DFT results

revPBE+D3(BJ) run on ZnSiN2 (zinc silicon nitride) in P3m1, no. 156 finished: hole mass (harmonic mean over directions) = 0.684 m_e
SevenNet-0 (machine-learned potential) run on In2Ga3AlN6 in P3m1, no. 156 (remark: without LO-TO splitting) finished: highest zone-center phonon = 708 cm⁻¹